First-principles data

Task: estimate the RPBE//r2SCAN+rVV10 result for the reaction BH3(g) → BH2* + H* (dissociative adsorption) at the two atoms of one dimer (bare Si and bare Si) on clean, fully strained Si0.75Ge0.25(001)-2×1, lattice-matched in plane to Si (strain −1.0%) (slab model with a 2.36 nm² lateral cell) (remark: not checked against measurements; one random arrangement of the alloy).
Answer: adsorption energy of the reactant before it reacts (negative values mean binding) -1.60 eV and energy of the product relative to the separated reactants -1.55 eV

Task: estimate the RPBE//r2SCAN+rVV10 result for the reaction H2(g) + Cl* → H* + HCl(g) (exchange with a surface group; the two bonds swap partners) at a surface Si atom on chlorine-passivated silicon (110) surface (slab model with a 1.25 nm² lateral cell) (remark: not checked against measurements; includes the strain of a crowded layer).
Answer: adsorption energy of the reactant before it reacts (negative values mean binding) 0.01 eV, net reaction energy including product desorption, from separated reactants to separated products -0.16 eV, ΔE_rxn from the separated reactants to the adsorbed products, prior to desorption -0.09 eV and desorption energy of the gas-phase product -0.07 eV

Q: What does HSE06-D3(BJ)//r2SCAN+rVV10 give for the reaction SiCl2(g) + Cl* → SiCl3* (insertion in a surface bond) at a surface Ge atom next to Ge on Si(001)-(2×1):Cl (slab model with a 2.36 nm² lateral cell) (remark: not checked against measurements)?
A: The adsorption energy of the reactant before it reacts (negative values mean binding) is -0.41 eV and the energy of the product relative to the separated reactants is -2.11 eV.

Q: What does r2SCAN+rVV10 give for the reaction BH3(g) → BH2* + H* (dissociative adsorption) at the two atoms of one dimer (bare Si and bare Si) on clean Si(001)-2×1 with a single As atom at the nearest non-bonded equivalent surface site (slab model with a 2.36 nm² lateral cell) (remark: not checked against measurements)?
A: The adsorption energy of the reactant before it reacts (negative values mean binding) is -2.22 eV and the energy of the product relative to the separated reactants is -2.20 eV.

Q: What does rev-vdW-DF2//r2SCAN+rVV10 give for the ligand transfer F* + Hacac → acac* + HF, which hands acac to a top Si atom (originally bonded to 3 O and 1 F) on α-cristobalite SiO2(101) slab with a surface concentration of 4.9 F atoms per nm² (periodic surface cell, 1.63 nm² in area) (remark: not checked against measurements)?
A: The ΔE_ads before reaction (negative if bound) is -0.45 eV, the ΔE_rxn (separated reactants → adsorbed products, before desorption) is 0.41 eV and the overall reaction energy for the lowest-energy surface structure found, separated reactants to separated products is 0.48 eV.

Q: What does RPBE//r2SCAN+rVV10 give for the reaction MoO2Cl2 → MoO2Cl* + Cl* (dissociative adsorption) on unpassivated Pd(111) surface (slab model with a 1.05 nm² lateral cell) (remark: not checked against measurements; its electronic state is in doubt)?
A: The adsorption energy of the reactant before it reacts (negative values mean binding) is 0.32 eV, the energy of the product relative to the separated reactants is -0.01 eV and the energy of reaction from isolated reactants to product, at the best site identified is -0.14 eV.

Q: What does ωB97M-V//r2SCAN+rVV10 give for the reaction O-H* + ZnEt2 → O-ZnEt* + C2H6 (first ligand exchange) on hydroxylated monoclinic HfO2(001), with 7.6 bridging OH per nm² (1.06 nm² cell) (remark: not checked against measurements)?
A: The adsorption energy of the reactant before it reacts (negative values mean binding) is -1.22 eV, the net reaction energy including product desorption, from separated reactants to separated products is -2.09 eV, the ΔE_rxn from the separated reactants to the adsorbed products, prior to desorption is -2.48 eV and the desorption energy of the gas-phase product is 0.39 eV.

Q: What does rev-vdW-DF2//r2SCAN+rVV10 give for the ligand transfer F* + AlCl(CH3)2 → CH3* + AlFCl(CH3), which hands CH3 to a top Hf atom (originally bonded to 6 F) on (100) HfF4 (periodic surface cell, 1.52 nm² in area) (remark: not checked against measurements)?
A: The ΔE_ads before reaction (negative if bound) is -1.45 eV, the reaction energy ΔE = E(separated products) − E(separated reactants) is 0.37 eV, the ΔE_rxn (separated reactants → adsorbed products, before desorption) is -1.15 eV and the desorption energy of the volatile product is 1.53 eV.

Q: What does rev-vdW-DF2//r2SCAN+rVV10 give for the etch step (*N)2(*NH)SiF + PF5(g) → (*N)2SiF2···*NH(PF4) (PF5 adding across the Si-N back bond (to *NH)) on β-Si3N4(0001) with a mixed termination of 6.0 NH2 nm⁻² and 6.0 NH nm⁻² (simulation box with 1.50 nm² in-plane area) (remark: not checked against measurements)?
A: The ΔE_ads prior to reaction (< 0 when bound) is -0.40 eV.

Task: estimate the RPBE//r2SCAN+rVV10 result for the reaction BH3(g) → BH2* + H* (dissociative adsorption; BH2 goes to the Ge rest atom and H to the Ge adatom) at an adatom and the nearest rest atom (bare Ge and bare Ge) on clean Ge(111)-2x2, adatom model (slab model with a 1.66 nm² lateral cell) (remark: not checked against measurements).
Answer: adsorption energy of the reactant before it reacts (negative values mean binding) -0.86 eV

Task: estimate the rev-vdW-DF2//r2SCAN+rVV10 result for the reaction AlMe3 → AlMe2* + Me* (dissociative adsorption) on O-precovered Mo(110) (0.5 ML, 3-fold hollows, 2×1 overlayer) (slab model with a 1.12 nm² lateral cell) (remark: not checked against measurements).
Answer: adsorption energy of the reactant before it reacts (negative values mean binding) -1.25 eV and energy of the product relative to the separated reactants -2.36 eV

Task: estimate the ωB97M-V//r2SCAN+rVV10 result for the reaction SiH3CH3(g) → SiH2CH3* + H* (dissociative adsorption; SiH2CH3 goes to the C atom and H to the Si atom) at an atom of a step's edge and a top atom bonded to it (bare C and bare Si) on otherwise H-covered 4H-SiC(0001) with bilayer steps (2.62 nm² cell) (remark: not checked against measurements).
Answer: adsorption energy of the reactant before it reacts (negative values mean binding) -0.69 eV and energy of the product relative to the separated reactants -2.81 eV

Task: estimate the HSE06-D3(BJ)//r2SCAN+rVV10 result for the ligand transfer F* + BCl3 → Cl* + BFCl2, which hands Cl to a top Zr atom (originally bonded to 5 F and 3 O) on fluorinated m-ZrO2(-111), F areal density 18.0 × 10¹⁴ cm⁻² (periodic surface cell, 1.33 nm² in area) (remark: not checked against measurements; the starting site has a lower form; the surface is metastable, as it has a lower form).
Answer: ΔE_ads before reaction (negative if bound) -0.52 eV, reaction energy ΔE = E(separated products) − E(separated reactants) -0.26 eV and ΔE_rxn (separated reactants → adsorbed products, before desorption) -0.07 eV

Task: estimate the RPBE//r2SCAN+rVV10 result for the ligand transfer F* + SiCl4 → Cl* + SiFCl3, which hands Cl to a top Al atom (originally bonded to 3 O and 3 F) on fluorinated α-Al2O3(0001) with 15.3 F/nm² (periodic surface cell, 1.37 nm² in area) (remark: not checked against measurements).
Answer: ΔE_ads before reaction (negative if bound) 0.19 eV and overall reaction energy for the lowest-energy surface structure found, separated reactants to separated products 0.83 eV

Task: estimate the rev-vdW-DF2//r2SCAN+rVV10 result for the ligand transfer F* + AlCl(CH3)2 → CH3* + AlFCl(CH3), which hands CH3 to a top In atom (originally bonded to 3 O and 3 F) on fluorinated In2O3(111) surface of the bixbyite phase at a F coverage of 3.4 nm⁻² (periodic surface cell, 1.78 nm² in area) (remark: not checked against measurements).
Answer: ΔE_ads before reaction (negative if bound) -1.96 eV, reaction energy ΔE = E(separated products) − E(separated reactants) -0.04 eV, ΔE_rxn (separated reactants → adsorbed products, before desorption) -2.62 eV and desorption energy of the volatile product 2.58 eV

Q: What does ωB97M-V//r2SCAN+rVV10 give for the reaction O-H* + GaCl3 → O-GaCl2* + HCl (first ligand exchange) on wurtzite ZnO(0001) with a bridging hydroxyl coverage of 5.6 OH/nm² (slab model with a 1.08 nm² lateral cell) (remark: not checked against measurements; the polar slab has an unscreened field)?
A: The adsorption energy of the reactant before it reacts (negative values mean binding) is -3.05 eV, the net reaction energy including product desorption, from separated reactants to separated products is -1.40 eV, the ΔE_rxn from the separated reactants to the adsorbed products, prior to desorption is -1.88 eV and the desorption energy of the gas-phase product is 0.48 eV.

Task: estimate the r2SCAN+rVV10 result for the ligand transfer Cl* + Zn(C2H5)2 → C2H5* + ZnCl(C2H5), which hands C2H5 to a top Cu atom (originally bonded to 4 Cl) on (001) CuCl2 (periodic surface cell, 1.67 nm² in area) (remark: not checked against measurements; a lower magnetic state may exist; its electronic state is in doubt).
Answer: ΔE_ads before reaction (negative if bound) -0.86 eV

Task: estimate the RPBE//r2SCAN+rVV10 result for the ligand transfer F* + BCl3 → Cl* + BFCl2, which hands Cl to a top Al atom (originally bonded to 4 F and 2 O) on amorphous-state AlOF (periodic surface cell, 1.39 nm² in area) (remark: not checked against measurements; one site of one small amorphous model; the starting site has a lower form).
Answer: ΔE_ads before reaction (negative if bound) 0.70 eV, reaction energy ΔE = E(separated products) − E(separated reactants) -0.11 eV, ΔE_rxn (separated reactants → adsorbed products, before desorption) 0.03 eV and desorption energy of the volatile product -0.13 eV

Q: What does HSE06-D3(BJ)//r2SCAN+rVV10 give for the ligand transfer F* + SiCl4 → Cl* + SiFCl3, which hands Cl to a top Ca atom (originally bonded to 7 F) on CaF2(111) (1.52 nm² cell) (remark: not checked against measurements)?
A: The ΔE_ads before reaction (negative if bound) is -0.66 eV, the reaction energy ΔE = E(separated products) − E(separated reactants) is -0.76 eV, the ΔE_rxn (separated reactants → adsorbed products, before desorption) is -1.27 eV and the desorption energy of the volatile product is 0.51 eV.